Computed values

compound  system  functional  remark  result
a 3-layer stack of MoS2 in AbA CaC AbA stacking  sites lettered from the bottom, anions in capitals  r²SCAN+rVV10  not checked against measurements  mean electrostatic potential at layer 2's atoms minus layer 1's (from the bottom) 61.1 mV; electron transfer upward from layer 1 to layer 2 -1.80 ×10¹² cm⁻²; mean electrostatic potential at layer 3's atoms minus layer 2's (from the bottom) -61.1 mV; electron transfer upward from layer 2 to layer 3 1.80 ×10¹² cm⁻²
5-layer-thick WS₂ film stacked AbA-BcB-AbA-CaC-AbA  sites lettered from the bottom, anions in capitals  HSE06 on r²SCAN+rVV10 geometries  not checked against measurements  mean electrostatic potential at layer 2's atoms minus layer 1's (from the bottom) -41.2 mV; mean electrostatic potential at layer 3's atoms minus layer 2's (from the bottom) 49.1 mV; mean electrostatic potential at layer 4's atoms minus layer 3's (from the bottom) 48.9 mV; mean electrostatic potential at layer 5's atoms minus layer 4's (from the bottom) -54.2 mV
7-layer-thick MoSe₂ film stacked AbA-BcB-CaC-AbA-BcB-CaC-AbA  sites lettered from the bottom, anions in capitals  DFT (LDA)  not checked against measurements  mean electrostatic potential at layer 2's atoms minus layer 1's (from the bottom) -53.7 mV; mean electrostatic potential at layer 3's atoms minus layer 2's (from the bottom) -69.2 mV; mean electrostatic potential at layer 4's atoms minus layer 3's (from the bottom) -69.2 mV; mean electrostatic potential at layer 5's atoms minus layer 4's (from the bottom) -69.3 mV; mean electrostatic potential at layer 6's atoms minus layer 5's (from the bottom) -69.3 mV; mean electrostatic potential at layer 7's atoms minus layer 6's (from the bottom) -81.5 mV
a 3-layer stack of BN in Ab Bc Ca stacking  sites lettered from the bottom, anions in capitals  rev-vdW-DF2  not checked against measurements  mean electrostatic potential at layer 2's atoms minus layer 1's (from the bottom) 161.0 mV; mean electrostatic potential at layer 3's atoms minus layer 2's (from the bottom) 109.3 mV
stack of α-In2Se3 (fourfold side down), α-In2Se3 (fourfold side up) and α-In2Se3 (fourfold side down) (bottom to top) in AbBcA BaCcB CaAbC stacking  sites lettered from the bottom, anions in capitals  optB86b-vdW  not checked against measurements  mean electrostatic potential at layer 2's atoms minus layer 1's (from the bottom) 36.7 mV; mean electrostatic potential at layer 3's atoms minus layer 2's (from the bottom) -29.5 mV
a 4-layer stack of WSe2 in AbA BcB CaC AcA stacking  sites lettered from the bottom, anions in capitals  rev-vdW-DF2 with spin-orbit coupling  not checked against measurements  mean electrostatic potential at layer 2's atoms minus layer 1's (from the bottom) -42.5 mV; mean electrostatic potential at layer 3's atoms minus layer 2's (from the bottom) -52.5 mV; mean electrostatic potential at layer 4's atoms minus layer 3's (from the bottom) -10.7 mV
stack of α-In2Se3-type In2S3 (fourfold side up), α-In2Se3-type In2S3 (fourfold side down) and α-In2Se3-type In2S3 (fourfold side down) (bottom to top) in AcBbA BaAcB AbBcA stacking  sites lettered from the bottom, anions in capitals  rev-vdW-DF2 with spin-orbit coupling  not checked against measurements; rough, as the gap is nearly or fully closed  mean electrostatic potential at layer 2's atoms minus layer 1's (from the bottom) 125.9 mV; mean electrostatic potential at layer 3's atoms minus layer 2's (from the bottom) -1148.2 mV
3-layer stack of H-MoTe2 in AbA CaC AcA stacking  sites lettered from the bottom, anions in capitals  DFT (LDA)  not checked against measurements  mean electrostatic potential at layer 2's atoms minus layer 1's (from the bottom) 77.5 mV; mean electrostatic potential at layer 3's atoms minus layer 2's (from the bottom) -10.6 mV
4-layer stack of InSe in AbbA BaaB AbbA BaaB stacking  sites lettered from the bottom, anions in capitals  rev-vdW-DF2  not checked against measurements  mean electrostatic potential at layer 2's atoms minus layer 1's (from the bottom) 19.0 mV; mean electrostatic potential at layer 3's atoms minus layer 2's (from the bottom) 0.0 mV; mean electrostatic potential at layer 4's atoms minus layer 3's (from the bottom) -19.1 mV